With r2SCAN+U+rVV10, we obtain for monoclinic Cl5 Co1 K1 Pb1 (No. 15) a net spin moment of 0.00 μ_B/atom.